Calculated properties

1. W₂NbS₄Te₂ in P3m1, #156: LDA average DOS within approximately ±0.2 eV of the Fermi level 0.408 states/eV per atom
2. 1T-PtSe₂, +3.38% shear strain between [1-100] and [11-20]: PBEsol average DOS within approximately ±0.2 eV of the Fermi level 0.231 states/eV per atom, mean Fermi velocity ⟨vF⟩ 3.764 10⁵ m/s
3. Hf₃Mo₂C₂N₃ in R3m, #160, at 2.5 GPa: r2SCAN average DOS within approximately ±0.2 eV of the Fermi level 0.347 states/eV per atom
4. AgPtCuAl₅ intermetallic in P4mm, #99, -1.5% uniaxial strain along [001]: HSE06 average DOS within approximately ±0.2 eV of the Fermi level 0.239 states/eV per atom
5. HfNb₂Si₂C₅ in P3m1, #156: MS2 average DOS within approximately ±0.2 eV of the Fermi level 0.344 states/eV per atom
6. VIr₂Zn intermetallic in P4/mmm, #123: PBEsol average DOS within approximately ±0.2 eV of the Fermi level 0.742 states/eV per atom, mean Fermi velocity ⟨vF⟩ 5.050 10⁵ m/s, Voigt–Reuss–Hill shear modulus 102.8 GPa, VRH-averaged elastic modulus E 271.7 GPa, elastic stiffness coefficient c11 431.5 GPa, elastic stiffness coefficient c12 130.0 GPa
7. PdNi₂AgIn₂ intermetallic in Cmmm, #65: r2SCAN average DOS within approximately ±0.2 eV of the Fermi level 0.550 states/eV per atom
8. Co3AgAl4 in P4/mmm, at 6 GPa: LDA average DOS within approximately ±0.2 eV of the Fermi level 0.481 states/eV per atom
9. LaAu₄Ga₃ intermetallic in P4/mmm, #123: WC average DOS within approximately ±0.2 eV of the Fermi level 0.481 states/eV per atom
10. Zn₄N (zinc nitride) in Pm3̄m, #221: HSE06 average DOS within approximately ±0.2 eV of the Fermi level 0.245 states/eV per atom
11. Mo2In2C in P63/mmc: LDA average DOS within approximately ±0.2 eV of the Fermi level 0.519 states/eV per atom
12. Lu₃O (lutetium oxide) in P6₃/mcm, #193: PBEsol average DOS within approximately ±0.2 eV of the Fermi level 0.930 states/eV per atom
13. TlPdF₃ (thallium palladium fluoride) in Pm3̄m, #221: r2SCAN average DOS within approximately ±0.2 eV of the Fermi level 0.288 states/eV per atom, Voigt–Reuss–Hill shear modulus 20.10 GPa, VRH-averaged elastic modulus E 55.90 GPa, elastic stiffness coefficient c11 128.1 GPa, elastic stiffness coefficient c12 63.36 GPa, elastic stiffness coefficient c44 14.47 GPa
14. In₂Se (indium selenide) in C2/m, #12, at 4 GPa: HSE06 average DOS within approximately ±0.2 eV of the Fermi level 0.148 states/eV per atom
15. Pt₂AuAl intermetallic in P4/mmm, #123: r2SCAN average DOS within approximately ±0.2 eV of the Fermi level 0.248 states/eV per atom, Voigt–Reuss–Hill shear modulus 52.45 GPa, VRH-averaged elastic modulus E 144.6 GPa, elastic stiffness coefficient c11 303.5 GPa, elastic stiffness coefficient c12 131.0 GPa, elastic stiffness coefficient c13 171.1 GPa
16. TiS (titanium sulfide) in P6̄m2, #187, at 8 GPa: r2SCAN average DOS within approximately ±0.2 eV of the Fermi level 0.149 states/eV per atom
17. CoAl₂ intermetallic in I4/mmm, #139: PBEsol average DOS within approximately ±0.2 eV of the Fermi level 0.507 states/eV per atom, mean Fermi velocity ⟨vF⟩ 3.117 10⁵ m/s, Voigt–Reuss–Hill shear modulus 71.09 GPa, VRH-averaged elastic modulus E 184.5 GPa, ν_VRH 0.298
18. Ti₂N₂Se in P3̄m1, #164: r2SCAN average DOS within approximately ±0.2 eV of the Fermi level 0.126 states/eV per atom, Voigt–Reuss–Hill shear modulus 75.42 GPa, VRH-averaged elastic modulus E 196.1 GPa, elastic stiffness coefficient c11 269.6 GPa, elastic stiffness coefficient c12 141.9 GPa, elastic stiffness coefficient c13 99.29 GPa
19. MoCo2Ni in P4/mmm: LDA (remark: doubtful: the average over energy may be far from the value at the Fermi level itself, and can even change the other way) average DOS within approximately ±0.2 eV of the Fermi level 0.789 states/eV per atom
20. BaPdGa₆ intermetallic in P4/mmm, #123, +2% biaxial strain in the (001) plane: TM average DOS within approximately ±0.2 eV of the Fermi level 0.383 states/eV per atom
21. 1T-TiTe₂ in P3̄m1, #164: r2SCAN+D3(BJ) average DOS within approximately ±0.2 eV of the Fermi level 0.423 states/eV per atom, mean Fermi velocity ⟨vF⟩ 4.038 10⁵ m/s
22. Mn₃Co₄Al intermetallic in Cmmm, #65, +0.75% biaxial strain in the (001) plane: PBEsol average DOS within approximately ±0.2 eV of the Fermi level 0.614 states/eV per atom, spin polarization near the Fermi level 87.82 %, max. atomic spin moment ms 2.696 μB, strain energy Es 1.224 meV atom⁻¹, average in-plane normal stress (+ tensile, − compressive) 2.316 GPa
23. YGa intermetallic in Cmcm, #63, -2% uniaxial strain along [100]: HSE06 average DOS within approximately ±0.2 eV of the Fermi level 0.634 states/eV per atom, mean Fermi velocity ⟨vF⟩ 3.603 10⁵ m/s, strain energy Es 2.997 meV atom⁻¹, uniaxial stress σ (positive in tension) -1.975 GPa
24. TaW₄Mo₅ intermetallic in P4/mmm, #123: LAK (remark: doubtful: the k-mesh, or the interpolation on it, may be too coarse) average DOS within approximately ±0.2 eV of the Fermi level 0.520 states/eV per atom